HSE06 predicts that X2-erbium monosilicate (space group #15) (remark: 4f levels left out) has a computed band-gap energy of 6.5 eV.
r2SCAN gives tetragonal SnIn2Ti5 (space group #139) a computed band-gap energy of 0.0 eV.